PBEsol predicts that LaFePtSi2 (space group I-4m2) has a mean density of states in a window of roughly ±0.2 eV centred on EF of 0.575 states/eV per atom.
r2SCAN gives a slab model of the (111) surface of Zr (about 10 Å thick, with Hf for the outermost Zr) a mean density of states in a window of roughly ±0.2 eV centred on EF of 1.501 states/eV per atom.
r2SCAN predicts that the (001) surface of Ni3Al4 (space group C2/m) (18.6 Å film) has a mean density of states in a window of roughly ±0.2 eV centred on EF of 0.376 states/eV per atom.
optB86b-vdW gives the (11-20) surface of AlZr (space group P-6m2) (10.8 Å film) a mean density of states in a window of roughly ±0.2 eV centred on EF of 0.795 states/eV per atom.
LDA gives ordered Zr0.5Ti0.5GeSi(110) surface (space group #22) (4.3 Å film) a mean density of states in a window of roughly ±0.2 eV centred on EF of 0.544 states/eV per atom.
LDA gives C54 Si2Ti(001) surface (10.7 Å film) a mean density of states in a window of roughly ±0.2 eV centred on EF of 0.538 states/eV per atom.
PBE predicts that CdSb4(001) surface (space group #14) (18.1 Å film) (remark: doubtful) has a mean density of states in a window of roughly ±0.2 eV centred on EF of 0.107 states/eV per atom.
rVV10 predicts that FeB-type HfSi(100) surface (17.1 Å film) has a mean density of states in a window of roughly ±0.2 eV centred on EF of 0.520 states/eV per atom.
rSCAN predicts that hcp Cu(0001) surface (space group #194) (14.9 Å film) has a mean density of states in a window of roughly ±0.2 eV centred on EF of 0.333 states/eV per atom.
LDA predicts that a (001) film of Co (about 10 Å thick) has a mean density of states in a window of roughly ±0.2 eV centred on EF of 1.168 states/eV per atom, a spin polarization near EF of -75.35 % and a maximum local spin moment of 1.848 μ_B.
LDA predicts that the (110) surface of CoAl7 (space group P2/m) (4.8 Å film) (remark: doubtful) has a mean density of states in a window of roughly ±0.2 eV centred on EF of 0.349 states/eV per atom.
PBEsol gives CoFe4(001) surface (space group #15) (6.6 Å film) (remark: doubtful) a mean density of states in a window of roughly ±0.2 eV centred on EF of 2.026 states/eV per atom.
LDA predicts that Si4TiW (space group #22) has a mean density of states in a window of roughly ±0.2 eV centred on EF of 0.329 states/eV per atom.
rVV10 gives zinc blende BiTl(110) surface (9.7 Å film) (remark: doubtful: the cells may differ in a second way, such as a distortion that only some of them made, so their differences needn't come from the stated change) a mean density of states in a window of roughly ±0.2 eV centred on EF of 0.157 states/eV per atom.
LDA predicts that Al2FeMn (space group #123) has a mean density of states in a window of roughly ±0.2 eV centred on EF of 0.857 states/eV per atom, a mean Fermi speed of 2.640 10⁵ m/s, a spin polarization near EF of -50.37 % and a maximum local spin moment of 2.013 μ_B.
LDA gives an isolated sheet of Se4SnTa (space group #10) (3 layers) a mean density of states in a window of roughly ±0.2 eV centred on EF of 0.418 states/eV per atom.
vdW-DF-cx gives ordered Hf0.5Ti0.5Si (space group #26) a mean density of states in a window of roughly ±0.2 eV centred on EF of 0.266 states/eV per atom.
PBE gives As2Hf3S3(10-10) surface (space group #189) (12.3 Å film) (remark: doubtful) a mean density of states in a window of roughly ±0.2 eV centred on EF of 0.126 states/eV per atom.
PBEsol gives a slab model of the (11-20) surface of AgAu (about 7 Å thick, with Zn for the outermost Ag) (remark: doubtful) a mean density of states in a window of roughly ±0.2 eV centred on EF of 0.308 states/eV per atom.
PW91 predicts that fcc Rh(001) surface (9.6 Å film) has a mean density of states in a window of roughly ±0.2 eV centred on EF of 1.615 states/eV per atom.
PBEsol predicts that a (100) film of NbV (about 8 Å thick, with W for the outermost V) (remark: doubtful) has a mean density of states in a window of roughly ±0.2 eV centred on EF of 1.182 states/eV per atom.
PBE predicts that a slab model of the (110) surface of CoGa (about 12 Å thick, with Ti for the outermost Ga) has a mean density of states in a window of roughly ±0.2 eV centred on EF of 0.831 states/eV per atom.
LDA gives CNTi2(110) surface (space group #123) (8.5 Å film) a mean density of states in a window of roughly ±0.2 eV centred on EF of 0.248 states/eV per atom.
PBE predicts that a slab model of the (110) surface of AuInSn (about 9 Å thick, with Al for the outermost In) (remark: doubtful) has a mean density of states in a window of roughly ±0.2 eV centred on EF of 0.439 states/eV per atom.